1. the reaction Rh(cyclo[CH2CHCHCHCHCH])(MeCp)* → Rh(MeCp)* + cyclo[CH2CHCHCHCHCH]* on Rh(100): optB88-vdW//rev-vdW-DF2 (remark: the same calculation in rev-vdW-DF2 missed its lab check; a bond is so stretched that an adsorbate may be little more than its pieces; the barrier may be too low, as DFT didn't follow the whole path) activation barrier from the adsorbed reactant 0.39 eV
2. reaction H2O* → OH* + H* on Ru(0001) precovered with 0.6 p-cymene per nm², 1.59 nm² cell, cymene: p-cymene: rev-vdW-DF2 (remark: this method missed its lab check on clean surfaces' barriers) activation barrier from the adsorbed reactant 0.62 eV, reverse activation barrier from the separately adsorbed products 1.09 eV